{"compound": "monoclinic CdHg5S6", "space_group": "Pm", "method": "Stillinger-Weber (force field)", "frequency of the lowest Γ-point optical mode (negative values denote imaginary frequencies) [cm^-1]": 48.13}
{"compound": "tetragonal Pb2TiSnO6", "space_group": "P4/mmm", "method": "DFT (PBEsol)", "frequency of the lowest Γ-point optical mode (negative values denote imaginary frequencies) [cm^-1]": -175.7}